AlGa5N5P [No. 1]; B1WC (remark: doubtful: it includes the strain energy of another functional's geometry); energy of mixing from Al6N5P and Ga6N5P in the R3 structure 3.880 meV/atom
Al5GaN5P [No. 146]; PBEsol+D3 (remark: doubtful: it includes the strain energy of another functional's geometry); energy of mixing from Al6N5P and Ga6N5P in the R3 structure -10.76 meV/atom